Relaxed structures from a DFT study of an extra Br atom in amorphous WSi2

They can include metastable forms, forms that only their symmetry keeps from distorting, and reference structures, such as a clean host or a free molecule. Many lattices were held, and may come from another functional. Learned potentials proposed many of the starting structures, and made any amorphous part.

A cell of the glass with one added Br atom (1 Br, 72 Si and 36 W atoms), relaxed in r2SCAN:
109
Lattice="11.4671 0.0241 0.0447 0.0233 11.587 -0.0918 0.0459 -0.0916 11.9189" pbc="T T T"
Si 9.018 9.483 -0.033
Si 2.498 5.358 0.061
Si 7.859 7.265 0.124
W 7.434 3.967 0.26
Si 4.958 4.949 0.444
Si 4.097 9.988 0.424
Si 5.39 2.349 0.478
Si 5.452 7.476 0.602
Si 3.372 0.682 0.747
W 10.286 3.269 0.785
Si 0.776 10.691 0.84
Si 11.465 5.66 0.986
Si 3.065 7.764 1.043
Si 7.868 1.691 1.246
Si 0.6 8.058 1.264
W 5.815 0.044 1.504
W 1.084 1.552 1.615
Si 2.22 3.794 1.863
Si 9.103 5.288 1.961
Si 7.49 9.726 1.973
W 9.239 7.825 2.142
Si 9.959 10.496 2.118
W 6.547 6.061 2.283
Si 10.157 1.349 2.532
Si 6.009 3.69 2.519
W 1.841 6.169 2.583
W 5.082 9.042 2.563
W 4.002 2.16 2.685
Si 4.216 6.772 3.011
W 8.484 3.164 3.146
W 11.428 3.99 3.15
Si 1.122 11.472 3.293
Si 6.514 1.512 3.422
W 0.28 9.168 3.395
Si 10.749 6.498 3.535
Si 4.704 11.414 3.635
Si 3.674 4.343 3.715
Si 2.804 9.733 3.744
Si 7.312 8.074 3.781
Si 1.826 2.342 3.934
Si 9.385 9.298 4.303
W 7.15 10.813 4.325
Si 8.475 5.219 4.621
Si 5.92 6.047 4.706
Si 8.685 1.148 4.864
Si 1.421 4.787 4.921
Si 1.025 7.178 4.925
Si 4.37 8.463 4.983
W 2.783 0.332 5.242
Si 10.471 2.976 5.175
W 3.452 6.197 5.365
Si 0.372 10.846 5.535
Br 6.014 3.101 5.635
W 10.619 5.566 5.864
Si 6.675 9.067 6.021
Si 5.444 0.183 6.106
Si 1.03 1.952 6.248
W 2.057 8.931 6.222
Si 9.439 8.13 6.335
W 8.392 3.302 6.383
Si 8.577 10.727 6.439
W 7.523 6.501 6.527
W 10.309 0.966 6.926
Si 3.6 1.996 6.864
Si 3.164 4.338 6.986
Si 5.221 5.792 7.145
Si 0.817 4.211 7.174
Si 3.852 10.48 7.218
Si 0.135 7.465 7.252
W 4.888 8.168 7.459
W 1.743 0.124 7.831
Si 9.187 5.105 7.797
Si 2.792 6.893 7.784
W 10.784 9.894 7.772
W 5.897 2.126 8.008
Si 8.146 1.27 8.12
Si 6.977 4.518 8.23
W 7.793 9.079 8.257
Si 6.182 11.104 8.37
Si 10.02 2.984 8.612
Si 1.543 9.371 8.69
W 1.001 2.425 8.905
W 11.187 5.536 9.01
Si 4.705 4.126 9.063
Si 9.957 7.958 9.106
Si 3.513 1.752 9.254
W 2.386 4.871 9.332
Si 8.937 11.035 9.339
Si 11.126 0.405 9.434
Si 6.219 7.632 9.517
W 8.236 6.239 9.692
Si 4.447 9.313 9.841
Si 2.832 11.067 9.904
Si 1.322 6.935 10.204
Si 6.761 2.281 10.328
Si 6.16 5.327 10.427
Si 11.135 9.696 10.454
W 5.101 0.421 10.589
W 3.98 6.801 10.607
Si 9.078 2.336 10.719
Si 0.565 4.064 10.917
Si 9.768 4.971 11.095
W 2.033 9.06 11.134
Si 0.524 1.769 11.218
Si 7.528 -0.02 11.443
W 10.568 7.377 11.405
W 6.461 9.352 11.455
W 3.096 2.846 11.577
W 10.089 0.193 11.773

A cell of the glass with one added Br atom (1 Br, 72 Si and 36 W atoms), relaxed in r2SCAN:
109
Lattice="11.4671 0.0241 0.0447 0.0233 11.587 -0.0918 0.0459 -0.0916 11.9189" pbc="T T T"
Si 7.778 7.174 0.138
W 7.469 4.025 0.25
Si 4.032 10.084 0.289
Si 5.295 2.487 0.44
W 10.277 3.202 0.687
Si 0.113 5.516 0.75
Si 3.42 0.875 0.83
Si 5.483 7.31 0.757
Si 0.665 10.67 0.806
W 4.582 4.842 1.136
Si 7.864 1.756 1.184
Si 0.451 7.9 1.164
W 5.766 0.175 1.544
W 1.104 1.556 1.539
Si 2.39 3.628 1.707
Si 9.29 5.307 1.814
Si 2.74 8.434 1.758
Si 7.504 9.661 1.855
W 9.355 7.872 2.022
Si 9.849 10.518 2.097
Si 10.192 1.349 2.422
W 1.949 6.121 2.391
W 6.955 6.087 2.444
W 5.125 9.172 2.549
Si 6.184 3.794 2.658
Si 4.394 6.811 2.915
W 11.432 4.081 3.042
W 8.576 3.204 3.12
W 4.159 2.242 3.199
W 0.317 9.18 3.245
Si 1.05 11.519 3.209
Si 6.705 1.526 3.388
Si 10.757 6.518 3.483
Si 3.675 4.533 3.6
Si 2.809 9.865 3.735
Si 7.414 8.134 3.812
Si 1.729 2.436 3.892
Si 4.842 11.389 3.879
W 7.364 10.808 4.155
Si 9.501 9.274 4.28
Si 8.394 5.391 4.524
Si 8.919 1.148 4.725
Si 5.846 5.604 4.723
Si 1.438 4.853 4.829
Si 1.022 7.2 4.864
Si 4.416 8.546 4.861
W 2.667 0.409 5.123
Si 5.837 3.162 5.139
Si 10.47 3.065 5.16
W 3.43 6.352 5.223
Si 0.304 10.895 5.482
W 10.54 5.607 5.791
Si 6.709 0.988 5.876
Si 6.758 9.151 5.91
W 2.029 9.031 6.059
Si 3.904 2.329 6.163
W 8.181 3.27 6.19
Si 1.069 1.953 6.272
Si 9.402 8.102 6.28
Si 8.653 10.726 6.391
W 7.39 6.6 6.48
Si 3.146 4.459 6.827
Si 3.867 10.804 6.836
W 10.289 1.004 6.893
Si 0.806 4.275 7.085
Si 5.071 6.028 7.211
Si 0.063 7.464 7.199
W 4.894 8.482 7.303
Si 2.777 7.114 7.594
Si 8.93 5.09 7.686
W 1.612 -0.023 7.793
W 10.756 9.848 7.764
W 5.764 2.038 7.925
Si 6.685 4.479 8.083
Si 8.138 1.484 8.155
W 7.786 9.162 8.21
Si 6.133 11.126 8.212
Si 9.986 3.03 8.532
Si 1.566 9.241 8.629
W 0.984 2.491 8.785
Si 3.412 1.43 8.901
W 10.946 5.436 8.897
W 2.303 5.121 9.091
Si 9.786 7.904 9.064
Si 4.439 3.836 9.244
Si 8.954 11.159 9.215
Si 11.179 0.397 9.395
Si 6.122 7.766 9.419
W 7.935 6.175 9.648
Si 4.734 9.687 9.595
Si 0.982 7.057 9.803
Si 2.724 10.912 9.965
Si 6.649 2.376 10.287
Si 11.06 9.655 10.416
Br 3.573 7.02 10.522
W 5.068 0.461 10.577
Si 8.983 2.323 10.647
Si 0.504 4.08 10.738
Si 5.881 5.048 10.687
Si 9.621 4.892 11.003
Si 0.512 1.787 11.119
W 2.877 2.776 11.109
W 1.861 8.911 11.239
W 10.375 7.289 11.345
Si 7.471 -0.043 11.415
W 6.372 9.332 11.506
W 10.032 0.21 11.704
Si 2.468 5.14 11.809
Si 8.973 9.399 11.781

A cell of the glass with one added Br atom (1 Br, 72 Si and 36 W atoms), relaxed in r2SCAN:
109
Lattice="11.6974 -0.0745 -0.1425 -0.0746 11.8536 -0.1595 -0.1432 -0.1586 11.5846" pbc="T T T"
W 6.944 0.342 -0.053
W 10.743 3.063 -0.056
Si 1.469 11.274 -0.103
W 3.995 10.675 0.023
W 4.317 4.14 0.19
W 1.523 5.325 0.2
Si 6.612 2.976 0.282
Si 6.285 5.613 0.269
W 11.379 7.796 0.483
Si 10.404 10.176 0.581
W 5.497 7.953 0.711
Si 9.203 1.053 0.8
W 8.495 6.574 1.143
W 2.914 1.501 1.166
Si 7.631 9.073 1.219
Si 10.817 5.303 1.28
W 2.533 8.194 1.256
W 11.628 0.435 1.566
Si 8.596 3.954 1.636
Si 0.968 2.98 1.654
Si 3.811 6.116 1.717
Si 5.12 0.456 1.829
Si 4.894 2.798 2.177
Si 9.809 8.446 2.305
Si 4.55 9.44 2.342
Si 0.538 9.759 2.34
W 7.269 1.797 2.408
Si 10.35 2.445 2.434
Si 1.228 6.351 2.445
W 8.726 10.944 2.418
W 2.656 11.101 2.424
W 2.805 4.088 2.725
Si 6.541 7.405 2.829
Si 6.45 11.123 3.369
Si 1.517 1.263 3.493
Si 8.383 5.994 3.629
W 10.853 6.252 3.692
Si 2.818 8.236 3.75
Si 10.832 -0.106 3.832
Si 6.602 3.529 4.043
W 9.155 3.638 4.23
Si 0.747 4.429 4.197
Si 8.223 9.407 4.307
W 10.71 9.336 4.439
Si 8.48 0.898 4.454
Si 4.019 2.884 4.593
Si 3.065 5.791 4.564
Si 1.547 10.323 4.627
Si 3.427 0.505 4.814
Si 5.501 5.481 4.841
W 4.473 10.02 4.769
W 5.855 1.249 4.901
Si 0.866 7.749 5.123
W 6.903 7.573 5.226
Si 10.933 2.135 5.26
Si 9.412 7.5 5.511
Si 4.452 7.607 5.521
W 1.73 2.462 5.688
Si 7.839 2.659 6.025
Si 7.744 5.101 5.964
Si 10.329 5.207 5.996
Si 9.396 10.845 6.066
Si 6.682 9.956 6.153
W 0.083 -0.057 6.279
W 1.262 5.625 6.422
Si 3.278 4.196 6.563
Si 5.079 11.642 6.708
W 2.539 11.37 6.842
Si 11.16 9.223 6.891
W 7.735 0.501 7.083
Si 5.503 2.327 7.084
Si 5.429 4.87 7.163
Si 3.612 9.201 7.156
Si 0.113 3.663 7.419
Si 10.131 1.349 7.459
Si 3.374 6.784 7.531
Si 3.37 1.739 7.787
W 8.634 6.491 7.757
Si 6.501 8.055 7.812
Si 0.99 1.502 8.009
Si 11.15 6.658 7.991
W 7.279 3.558 8.236
W 1.416 8.304 8.217
Si 9.643 4.192 8.255
W 10.084 10.872 8.499
W 6.742 10.611 8.637
Si 0.878 10.808 8.568
Si 8.71 8.837 8.665
Si 4.211 10.922 8.979
Si 6.464 1.342 9.281
Br 3.743 4.057 9.336
W 4.518 8.405 9.332
W 5.389 5.97 9.406
W 8.938 1.08 9.713
Si 0.263 4.152 9.694
W 2.408 0.69 9.857
Si 7.753 5.667 10.028
Si 0.757 6.896 10.149
Si -0.167 9.323 10.193
W 10.205 5.538 10.337
Si 11.466 0.791 10.382
Si 8.435 3.457 10.515
Si 2.277 8.978 10.49
Si 8.576 10.503 10.534
Si 9.111 7.848 10.794
Si 3.309 6.591 10.938
Si 6.085 9.661 10.876
Si 4.586 1.311 10.964
Si 1.595 2.72 11.004

A cell of the glass after its guest was taken out (72 Si and 36 W atoms), relaxed in r2SCAN:
108
Lattice="11.6974 -0.0745 -0.1425 -0.0746 11.8536 -0.1595 -0.1432 -0.1586 11.5846" pbc="T T T"
W 6.95 0.371 -0.06
W 10.743 3.082 -0.098
Si 1.456 11.279 -0.13
W 4.247 4.002 0.05
W 4.014 10.732 0.017
Si 6.599 2.988 0.248
W 1.538 5.316 0.168
Si 6.167 5.584 0.183
W 11.359 7.783 0.525
Si 10.392 10.175 0.6
W 5.473 7.938 0.685
Si 9.207 1.087 0.806
W 8.462 6.552 1.127
W 2.907 1.485 1.163
W 2.587 8.134 1.189
Si 7.602 9.047 1.248
Si 10.813 5.294 1.273
W 11.634 0.462 1.548
Si 1.004 3.013 1.588
Si 3.841 6.011 1.608
Si 8.575 3.959 1.657
Si 5.123 0.48 1.859
Si 4.882 2.847 2.129
Si 9.773 8.433 2.314
Si 4.543 9.441 2.327
Si 0.551 9.737 2.328
W 7.257 1.822 2.405
Si 10.41 2.505 2.405
Si 1.265 6.343 2.447
W 8.714 10.942 2.418
W 2.646 11.087 2.403
W 2.804 4.084 2.771
Si 6.502 7.35 2.809
Si 6.436 11.126 3.366
Si 1.532 1.286 3.458
Si 8.362 5.974 3.622
W 10.846 6.246 3.664
Si 2.83 8.173 3.708
Si 10.845 -0.124 3.808
Si 6.585 3.539 4.063
W 9.164 3.635 4.221
Si 0.722 4.409 4.209
Si 8.215 9.405 4.31
Si 8.491 0.924 4.434
W 10.717 9.324 4.441
Si 3.01 5.781 4.647
Si 1.594 10.289 4.623
Si 4.032 2.905 4.671
Si 3.434 0.514 4.781
W 4.439 10.019 4.758
W 5.878 1.246 4.924
Si 5.458 5.428 4.977
Si 0.874 7.707 5.103
Si 10.947 2.103 5.223
W 6.873 7.553 5.208
Si 9.397 7.49 5.482
Si 4.427 7.588 5.55
W 1.74 2.445 5.663
Si 7.854 2.695 6.048
Si 7.697 5.106 5.988
Si 10.298 5.218 6.005
Si 9.4 10.852 6.045
W 0.031 11.765 6.096
Si 6.682 9.923 6.161
W 1.222 5.6 6.475
Si 5.11 11.608 6.707
W 2.567 11.425 6.836
Si 11.07 9.136 6.928
Si 3.06 4.091 7.005
W 7.737 0.521 7.073
Si 5.522 2.298 7.131
Si 3.604 9.197 7.159
Si 5.221 4.775 7.312
Si 10.146 1.349 7.413
Si 0.015 3.589 7.376
Si 3.371 6.744 7.636
W 8.665 6.509 7.74
Si 6.53 8.04 7.802
Si 3.356 1.836 7.852
Si 0.968 1.484 7.982
Si 11.182 6.647 8.03
W 1.424 8.33 8.245
W 7.249 3.61 8.255
Si 9.62 4.205 8.282
Si 0.897 10.808 8.528
W 10.098 10.892 8.489
W 6.766 10.608 8.639
Si 8.732 8.845 8.678
Si 4.226 10.975 8.96
Si 6.52 1.352 9.278
W 4.584 8.493 9.331
W 5.465 6.079 9.364
Si 0.287 4.216 9.619
W 8.994 1.106 9.702
W 2.421 0.734 9.849
Si 7.779 5.747 10.054
Si 0.812 6.982 10.212
Si -0.137 9.37 10.227
W 10.231 5.561 10.348
Si 11.516 0.83 10.366
Si 8.429 3.503 10.514
Si 2.342 9.001 10.469
Si 8.607 10.555 10.542
Si 3.383 6.365 10.765
Si 9.117 7.871 10.818
Si 4.608 1.329 10.937
Si 1.706 2.789 10.939
Si 6.123 9.686 10.912

A cell of the glass with one added Br atom (1 Br, 72 Si and 36 W atoms), relaxed in r2SCAN:
109
Lattice="11.6974 -0.0745 -0.1425 -0.0746 11.8536 -0.1595 -0.1432 -0.1586 11.5846" pbc="T T T"
Si 1.55 11.463 -0.056
W 10.675 3.05 -0.049
W 4.378 4.224 0.015
W 3.903 10.617 -0.024
W 1.54 5.342 0.19
Si 6.393 5.656 0.234
Si 6.657 3.053 0.271
W 11.527 7.924 0.264
Si 10.502 10.252 0.468
W 5.549 7.955 0.678
Si 9.203 1.134 0.833
W 2.95 1.553 1.085
W 8.603 6.604 1.107
W 2.518 8.227 1.212
Si 7.712 9.038 1.161
Si 10.839 5.332 1.254
Si 1.143 3.132 1.49
Si 8.696 3.817 1.639
Si 3.718 6.157 1.557
Si 5.098 0.394 1.672
W -0.009 0.58 1.665
Si 4.913 2.738 2.009
Si 9.957 8.433 2.191
W 7.2 1.651 2.316
Si 4.56 9.428 2.308
Si 0.568 9.787 2.282
W 8.752 10.962 2.331
Si 1.188 6.428 2.426
W 2.673 11.125 2.405
Si 10.772 2.701 2.522
W 3.029 4.186 2.838
Si 6.605 7.509 2.846
Si 6.448 11.097 3.306
Si 1.605 1.348 3.431
Br 5.406 5.054 3.587
Si 8.369 5.976 3.61
W 10.842 6.184 3.717
Si 2.76 8.338 3.692
Si 10.846 -0.101 3.766
Si 6.743 3.221 4.047
Si 0.736 4.283 4.103
W 9.121 3.617 4.223
Si 8.231 9.34 4.196
Si 8.508 0.912 4.406
W 10.708 9.296 4.359
Si 2.697 6.008 4.624
Si 1.541 10.355 4.569
W 4.463 9.994 4.744
Si 3.43 0.451 4.798
Si 4.045 2.777 4.776
W 5.885 1.163 4.944
Si 10.946 2.109 5.242
Si 0.834 7.703 5.2
W 6.865 7.573 5.299
Si 4.408 7.505 5.441
Si 9.401 7.487 5.487
W 1.763 2.518 5.69
Si 7.688 5.138 5.975
Si 10.257 5.154 5.99
Si 9.418 10.823 5.957
Si 6.694 9.96 6.098
W 0.095 -0.076 6.217
Si 7.871 2.687 6.154
W 1.13 5.571 6.468
Si 5.069 11.587 6.743
Si 11.159 9.27 6.815
W 2.527 11.345 6.828
Si 3.241 4.268 6.928
Si 5.443 5.503 6.925
W 7.741 0.42 6.975
Si 5.553 2.295 7.1
Si 3.617 9.137 7.083
Si 10.13 1.363 7.413
Si -0.021 3.587 7.429
Si 3.318 6.744 7.576
Si 3.38 1.768 7.751
W 8.606 6.54 7.765
Si 6.421 8.096 7.818
Si 0.984 1.492 7.945
Si 11.095 6.642 7.922
W 1.376 8.285 8.143
W 7.048 3.87 8.197
Si 9.531 4.211 8.266
W 10.055 10.894 8.426
Si 8.653 8.885 8.608
W 6.709 10.59 8.624
Si 0.845 10.816 8.563
Si 4.172 10.927 8.956
Si 4.498 3.903 9.066
Si 6.562 1.369 9.159
W 4.417 8.47 9.325
W 5.494 6.106 9.422
W 8.976 1.074 9.703
Si 11.309 9.043 9.691
W 2.416 0.715 9.783
Si 0.228 3.912 9.756
Si 0.813 6.707 9.954
Si 7.831 5.757 10.076
Si 11.536 0.87 10.333
W 10.275 5.502 10.317
Si 8.396 3.467 10.422
Si 2.088 8.954 10.473
Si 8.573 10.523 10.522
Si 2.217 2.963 10.722
Si 9.17 7.857 10.711
Si 4.59 1.466 10.825
Si 3.327 6.57 10.798
Si 6.054 9.707 10.867
W 6.796 0.262 11.399

A cell of the glass with one added Br atom (1 Br, 72 Si and 36 W atoms), relaxed in r2SCAN:
109
Lattice="11.6505 0.2769 -0.0096 0.2803 11.5556 -0.0369 -0.0101 -0.035 11.7562" pbc="T T T"
Si 10.494 0.723 0.036
Si 8.022 1.086 0.07
Si 6.365 6.893 0.23
Si 2.445 9.582 0.235
Si 5.767 4.207 0.473
W 11.693 3.075 0.64
Si 5.129 10.926 0.62
Si 1.634 5.035 0.721
Si 11.419 9.647 0.719
Si 9.121 3.05 0.945
Si 8.858 7.512 0.861
W 3.393 3.117 0.958
W 4.083 6.015 1.02
Si 10.33 5.117 1.06
W 1.178 11.463 1.197
W 11.519 7.175 1.313
W 7.851 5.131 1.378
W 7.037 9.266 1.351
Si 9.306 10.336 1.474
Si 2.226 7.483 1.847
Si 5.396 1.853 1.882
Si 7.339 11.672 1.89
Si 3.272 0.587 1.996
Si 4.648 8.477 2.23
W 9.568 1.144 2.499
Si 1.555 2.284 2.546
Si 6.061 6.62 2.663
Si 2.307 9.794 2.759
Si 10.329 8.585 2.869
W 5.609 4.068 2.953
Si 11.02 3.477 3.05
Si 8.032 3.233 3.211
Si 3.161 4.828 3.159
Si 0.797 5.597 3.264
Si 11.684 10.838 3.286
Si 6.126 10.165 3.606
Br 9.348 6.055 3.764
W 3.791 2.334 3.898
W 8.681 10.112 3.921
W 0.914 8.039 3.996
W 6.57 1.219 4.068
W 1.97 0.382 4.212
Si 11.302 1.585 4.574
W 1.244 3.566 4.674
W 3.893 9.392 4.658
W 7.034 5.695 4.772
Si 2.918 6.977 4.866
Si 9.084 0.748 5.038
Si 4.423 0.258 5.218
Si 5.244 7.292 5.216
Si 7.786 8.129 5.221
Si 10.288 8.526 5.305
Si 5.979 3.327 5.473
W 4.034 4.927 5.536
Si 8.625 3.633 5.55
Si 0.311 5.971 5.713
W 11.474 10.673 5.809
Si 7.331 11.021 5.76
Si 1.759 8.75 6.215
Si 10.857 4.04 6.263
W 9.46 6.29 6.34
Si 3.042 2.781 6.401
Si 2.318 11.04 6.481
Si 5.486 9.413 6.551
W 0.659 1.717 6.833
W 7.626 1.738 6.954
Si 7.312 5.096 7.097
Si 2.191 5.597 7.089
Si 9.401 11.105 7.176
W 3.731 7.747 7.34
Si 5.283 0.609 7.446
W 6.742 7.446 7.378
Si 9.971 2.136 7.798
Si 4.819 5.564 7.85
Si 11.304 9.169 7.901
Si 8.988 8.283 7.965
W 7.267 10.366 8.126
Si 11.581 11.616 8.145
Si 10.817 6.491 8.375
Si 6.386 3.339 8.455
W 9.141 4.343 8.594
Si 1.544 7.73 8.639
Si 3.97 2.204 8.657
Si 0.152 3.333 8.701
Si 2.33 0.097 8.804
Si 5.398 8.873 9.027
Si 2.128 5.254 9.43
Si 6.798 1.067 9.457
Si 6.829 5.731 9.451
Si 3.077 9.368 9.484
W 9.19 0.54 9.614
Si 9.534 9.663 9.877
W 4.898 11.453 9.883
W 4.631 4.245 10.009
Si 4.023 6.674 10.027
W 0.515 1.166 10.058
W 0.494 9.834 10.12
W 7.627 8.04 10.187
Si 10.108 2.922 10.396
W 11.445 5.378 10.492
Si 1.959 3.144 10.65
W 7.546 3.245 10.726
Si 10.988 7.838 10.737
Si 8.851 5.712 10.79
Si 6.947 10.318 10.837
Si 5.129 1.985 11.114
W 1.849 7.25 11.095
Si 2.684 0.898 11.358
W 4.674 8.651 11.383

A cell of the glass after its guest was taken out (72 Si and 36 W atoms), relaxed in r2SCAN:
108
Lattice="11.6505 0.2769 -0.0096 0.2803 11.5556 -0.0369 -0.0101 -0.035 11.7562" pbc="T T T"
Si 10.47 0.71 0.055
Si 8.009 1.075 0.053
Si 2.432 9.56 0.204
Si 6.309 6.907 0.29
Si 5.685 4.253 0.477
Si 5.07 10.906 0.614
W 11.624 3.05 0.687
Si 11.412 9.633 0.732
Si 1.567 4.994 0.759
W 3.348 3.103 0.944
W 3.973 6.017 0.937
Si 8.845 7.475 0.908
Si 9.071 3.059 0.971
W 1.167 11.457 1.192
W 11.453 7.148 1.343
W 7.761 5.114 1.435
Si 10.256 5.089 1.398
W 7.044 9.287 1.351
Si 9.314 10.377 1.483
Si 5.391 1.927 1.855
Si 2.18 7.442 1.878
Si 7.302 11.707 1.862
Si 3.262 0.607 1.986
Si 4.696 8.258 2.207
W 9.581 1.203 2.552
Si 1.514 2.264 2.553
Si 7.095 7.186 2.738
Si 2.329 9.782 2.728
Si 10.356 8.614 2.874
W 5.575 4.141 3.003
Si 10.94 3.481 3.132
Si 3.144 4.887 3.13
Si 8.084 3.386 3.272
Si 0.707 5.567 3.274
Si 11.698 10.831 3.288
Si 6.135 10.199 3.59
W 3.812 2.374 3.885
W 8.697 10.105 3.908
W 6.588 1.279 4.029
W 0.923 8.036 3.988
W 1.983 0.368 4.195
Si 11.345 1.575 4.601
W 1.294 3.563 4.649
W 3.945 9.361 4.575
W 7.11 5.618 4.654
Si 2.94 7 4.874
Si 9.084 0.746 5.039
Si 5.307 7.268 5.112
Si 8.024 7.946 5.113
Si 4.419 0.267 5.181
Si 10.354 8.423 5.32
Si 6.024 3.316 5.505
W 4.085 4.95 5.496
Si 8.71 3.762 5.623
Si 0.255 5.997 5.673
Si 7.326 11.027 5.708
W 11.494 10.648 5.811
Si 10.958 4.05 6.181
Si 1.786 8.759 6.197
Si 3.06 2.814 6.369
W 9.48 6.243 6.457
Si 5.496 9.386 6.496
Si 2.332 11.043 6.468
W 0.693 1.721 6.871
W 7.644 1.75 6.943
Si 2.17 5.619 7.012
Si 7.288 5.086 7.067
Si 9.401 11.069 7.159
W 6.77 7.433 7.295
W 3.74 7.756 7.318
Si 5.283 0.614 7.409
Si 9.986 2.109 7.745
Si 4.821 5.573 7.835
Si 11.306 9.133 7.909
Si 8.98 8.255 7.988
W 7.247 10.375 8.069
Si 11.587 11.581 8.149
Si 6.403 3.323 8.486
Si 10.683 6.347 8.508
Si 3.964 2.207 8.616
Si 11.72 3.601 8.713
W 8.984 4.215 8.652
Si 1.575 7.763 8.662
Si 2.33 0.202 8.772
Si 5.414 8.843 8.988
Si 2.017 5.27 9.382
Si 6.814 5.747 9.443
Si 3.103 9.448 9.427
Si 6.78 1.05 9.459
W 9.183 0.546 9.598
Si 9.531 9.665 9.86
W 4.879 11.46 9.865
W 4.613 4.249 9.973
Si 3.953 6.669 9.993
W 0.477 1.156 10.06
W 0.49 9.815 10.145
W 7.633 8.028 10.212
Si 10.084 2.913 10.47
W 11.414 5.328 10.581
Si 1.889 3.151 10.659
W 7.474 3.231 10.777
Si 8.805 5.655 10.847
Si 10.91 7.811 10.763
Si 6.897 10.291 10.787
Si 5.092 1.996 11.105
W 1.795 7.201 11.141
Si 2.655 0.9 11.343
W 4.668 8.649 11.345

A cell of the glass after its guest was taken out (72 Si and 36 W atoms), relaxed in r2SCAN:
108
Lattice="11.6505 0.2769 -0.0096 0.2803 11.5556 -0.0369 -0.0101 -0.035 11.7562" pbc="T T T"
Si 10.447 0.793 0.129
Si 7.973 1.127 0.092
Si 6.377 6.892 0.201
Si 2.442 9.56 0.287
Si 5.765 4.164 0.465
Si 5.087 10.904 0.625
W 11.616 3.108 0.749
Si 1.618 5.053 0.748
Si 11.383 9.681 0.735
W 3.335 3.108 0.975
Si 9.044 3.092 1
Si 8.845 7.524 0.998
W 4.128 6.007 1.06
Si 10.279 5.168 1.187
W 1.144 11.471 1.229
W 11.492 7.194 1.372
W 7.009 9.289 1.353
W 7.814 5.197 1.487
Si 9.273 10.38 1.498
Si 5.356 1.865 1.907
Si 2.228 7.432 1.888
Si 7.306 11.696 1.886
Si 3.243 0.604 2.018
Si 4.624 8.497 2.225
W 9.514 1.243 2.616
Si 1.518 2.301 2.614
Si 6.137 6.755 2.662
Si 2.303 9.762 2.773
W 5.483 4.128 2.924
Si 10.355 8.637 2.891
Si 10.942 3.545 3.177
Si 3.079 4.829 3.164
Si 7.909 3.33 3.287
Si 0.725 5.568 3.305
Si 11.661 10.863 3.324
Si 6.119 10.173 3.622
Si 9.409 5.234 3.821
W 3.78 2.338 3.931
W 8.67 10.099 3.938
W 0.934 8.037 4.034
W 6.558 1.222 4.082
W 1.936 0.355 4.204
Si 11.281 1.606 4.606
W 7.075 5.584 4.62
W 3.906 9.361 4.687
W 1.28 3.528 4.771
Si 2.941 6.956 4.9
Si 7.933 7.926 5.04
Si 9.018 0.782 5.1
Si 4.388 0.242 5.234
Si 5.285 7.237 5.178
Si 10.296 8.464 5.287
Si 6.071 3.308 5.466
W 4.082 4.882 5.508
Si 0.33 5.962 5.688
W 11.468 10.64 5.847
Si 7.288 10.99 5.766
W 9.529 6.194 6.238
Si 1.783 8.742 6.248
Si 3.09 2.727 6.44
Si 10.851 4.036 6.395
Si 2.304 11.035 6.493
Si 5.528 9.279 6.558
W 0.624 1.708 6.867
Si 7.507 4.844 6.906
W 7.514 1.629 7.028
Si 2.201 5.496 7.066
Si 9.38 11.062 7.196
W 6.831 7.26 7.305
W 3.751 7.662 7.354
Si 5.236 0.518 7.477
Si 9.877 2.164 7.814
Si 4.923 5.488 7.806
Si 8.998 8.229 7.931
Si 11.319 9.162 7.925
W 7.254 10.298 8.118
Si 11.535 11.643 8.172
Si 10.97 6.557 8.287
Si 6.396 3.294 8.482
W 9.284 4.463 8.599
Si 3.957 2.195 8.682
Si 1.563 7.691 8.654
Si 0.139 3.296 8.769
Si 2.548 11.578 8.813
Si 5.428 8.745 8.981
Si 2.127 5.182 9.437
Si 6.879 5.66 9.432
Si 6.785 1.025 9.479
Si 3.096 9.326 9.493
W 9.18 0.535 9.667
Si 4.003 6.665 9.941
Si 9.513 9.643 9.88
W 4.859 11.461 9.895
W 4.646 4.236 10.002
W 0.483 1.144 10.123
W 0.497 9.805 10.113
W 7.628 7.993 10.156
Si 10.09 2.948 10.44
W 11.415 5.418 10.501
Si 1.859 3.139 10.73
W 7.546 3.275 10.718
Si 11.004 7.854 10.779
Si 6.855 10.235 10.801
Si 8.832 5.721 10.896
Si 5.08 1.985 11.119
W 1.871 7.24 11.117
Si 2.66 0.898 11.368
W 4.676 8.625 11.361
